DFT results

Within PET-OMat-S (machine-learned potential), monoclinic CuAgCdGeS2Se2 [C2] is found to have an energy of mixing from Cu2CdGeS2Se2 and Ag2CdGeS2Se2 in the Fmm2 structure of 1.364 meV/atom.